Simulation summary

## CsI3 (110) surface (Pnma)
r2SCAN+rVV10 results
surface energy: 0.19 J/m2

## zinc-blende BeSe (F-43m)
DFT-r2SCAN results
mean surface energy of the equilibrium shape: 0.56 J/m²
share of the equilibrium shape on its main form of face: 100 %
flatness of the equilibrium shape: 1
elongation of the equilibrium shape: 1
sphericity of the equilibrium shape: 0.90
formation energy of a 5 nm particle: -0.859 eV per atom

## Ca7MgZr12O32 (Cm)
DFT-r2SCAN results
shear modulus: 41 GPa
Young's modulus: 111 GPa

## MgCd2ZnSe4 (I-4)
r2SCAN+rVV10 results
surface energy of the lowest termination of (001): 0.63 J/m²